| Formula | Symmetry | Theory | Average DOS within approximately ±0.2 eV of the Fermi level [states/eV per atom] | Spin polarization ratio near the Fermi energy [%] | G_Hill [GPa] | VRH-averaged elastic modulus E [GPa] | Maximum atom-resolved spin moment [Bohr magnetons] | Polycrystalline Poisson's ratio ν (Hill average) |
|---|---|---|---|---|---|---|---|---|
| HfZr2VN4 | Pmmm | PBEsol | 0.444 | 17.57 | 153.8 | 384.2 | 0.965 | 0.249 |